optB88-vdW//rev-vdW-DF2 run on dissociation of adsorbed HCOOH into adsorbed HCOO and H on C6H6-precovered Mo(321) (1.2 C6H6 per nm²), cell cross-section 1.67 nm^2 (remark: the same calculation in rev-vdW-DF2 missed its lab check on clean surfaces' barriers; the clean surface's cell may differ in width) finished: E_TS(covered) − E_TS(clean), both relative to the gas phase = -0.24 eV
optB88-vdW//rev-vdW-DF2 run on reaction Rh(acac)(cod)* + O* → Rh(cyclo[CH2CH2CHCHCH2CHCHCH])(acac)* + OH* on Rh(211) precovered with 7.9 O per nm², 1.78 nm² cell, acac: acetylacetonate, cod: 1,5-cyclooctadiene (remark: the same calculation in rev-vdW-DF2 missed its lab check on clean surfaces' barriers; the layer rearranges into a higher form than its reference, and a lower one may exist; the clean surface was searched harder than the layer; it binds differently on the clean surface; the clean surface's cell may differ in width) finished: E_TS(covered) − E_TS(clean), both relative to the gas phase = 2.68 eV
RPBE//rev-vdW-DF2 run on dissociation of adsorbed RuOF4 into adsorbed RuF4 and O on F-precovered Ru(0001) (11.8 F atoms per nm²), cell cross-section 1.02 nm^2 (remark: it binds differently on the clean surface) finished: E_TS(covered) − E_TS(clean), both relative to the gas phase = 6.55 eV
optB88-vdW//rev-vdW-DF2 run on reaction IrF6* + B* → IrF5* + BF* on Ir(211) precovered with 3.7 B per nm², cell cross-section 1.09 nm^2 (remark: the same calculation in rev-vdW-DF2 missed its lab check on clean surfaces' barriers; the barrier may be too high, as the path starts above the reactants' lowest state; the clean surface's value is doubtful; it binds differently on the clean surface) finished: E_TS(covered) − E_TS(clean), both relative to the gas phase = -0.62 eV